Simulation summary

compound & symmetry & case & theory & remark & result & experimental value \\
\hline
tetragonal HfPt & P4/nmm & - & r2SCAN meta-GGA & - & lattice parameter a 3.571 Å; c lattice constant 5.931 Å; crystallographic density D$_{x}$ 16.41 g/cm³; ⟨d$_{NN}$⟩ 2.720 Å; mean Hf–neighbor distance (10 nearest neighbors) 2.987 Å & - \\
monoclinic InGa$_{3}$BAs$_{5}$ & Cm & - & r2SCAN meta-GGA & - & average volume per atom 22 Å³/atom & - \\
cubic WO$_{3}$ & Im-3 & - & HISS & doubtful & calculated E$_{g}$ (direct) 2.377 eV & WO3 (P21/c): smallest direct gap = 3.5 eV (direct optical gap, photoelectrochemical) \\
TaZr2S6 & P-3m1 & on the lattice of TaZr2Se6 & optB88-vdW & - & density of states within about 0.2 eV of the Fermi energy 0.354 states/eV per atom & - \\
orthorhombic Mg$_{2}$GaSbN$_{4}$ & Pmn2$_{1}$ & - & r2SCAN meta-GGA & - & maximum phonon frequency at Γ (simulation cell) 710.1 1/cm & - \\
delafossite CuInO2 & R-3m & +3.6% shear strain between [0001] and [1-100] & SevenNet-0 (machine-learned potential) & - & strain-induced change in total energy 0.634 meV atom⁻¹; σ$_{shear}$ 0.394 GPa & - \\
hexagonal Nb$_{4}$Al$_{3}$ & P6/mmm & - & HSEsol & - & average volume per atom 16 Å³/atom & - \\
tetragonal KNaO & P4/nmm & - & HSE06 hybrid DFT & - & calculated VBM–CBM gap 3.7 eV & - \\
orthorhombic In$_{3}$Al$_{2}$P$_{4}$N & Imm2 & - & GGA-PBEsol & - & formation energy -0.3 eV per atom & - \\
zinc-blende CdS & - & -1% uniaxial strain along [001] & GGA-PBEsol & - & lowest optical phonon frequency at Γ (imaginary shown as negative) 231.3 1/cm; isotropic average of the lattice thermal conductivity tensor at 300 K 15.47 W/m·K; in-plane (⊥ c) lattice thermal conductivity at 300 K 15.68 W/m·K; c-axis phonon thermal conductivity κ$_{ph}$ at T = 300 K 15.07 W/m·K; Tr(κ$_{L}$)/3 at 300 K with zero isotopic mass variance 16.31 W/m·K & unstrained CdS (P63mc): thermal conductivity = 20 W/(m K) (300 K, approximate); unstrained CdS (greenockite, P63mc): thermal conductivity = 14 W/(m K) (in the basal plane); unstrained CdS (wurtzite, P63mc): thermal conductivity = 0.2 W/(cm K) (along c) \\
CsRbAu2F8 & Imm2 & - & r2SCAN meta-GGA & doubtful: two programs disagree under PBEsol & directionally averaged hole effective mass (harmonic mean) 2.451 m_e & - \\
rhombohedral Ti$_{2}$GaN & R-3m & - & PET-OMat-S (machine-learned potential) & - & lowest optical phonon frequency at Γ (imaginary shown as negative) 129.9 1/cm & - \\
trigonal Zr$_{2}$SnPtS$_{8}$ & P3m1 & - & r2SCAN0 & - & calculated VBM–CBM gap 2.2 eV & - \\
LiAlS2 & P3m1 & - & HSE06 hybrid DFT & - & average volume per atom 17 Å³/atom & - \\
orthorhombic Li$_{2}$SiSe$_{3}$ & Imm2 & - & HSE06 hybrid DFT & - & crystallographic density D$_{x}$ 3.403 g/cm³; ⟨d$_{NN}$⟩ 2.336 Å; lattice parameter a 3.805 Å; b 11.97 Å; c lattice constant 5.973 Å; ⟨d⟩ from the Si site to its 4 NNs 2.309 Å & - \\
tetrataenite (NiFe) & - & +1.5% uniaxial strain along [100] & PBEsol+DMFT & - & maximum dynamically screened moment of a d shell in the paramagnetic state 2.262 μB; largest unscreened (instantaneous) d-shell local moment 2.598 μB & - \\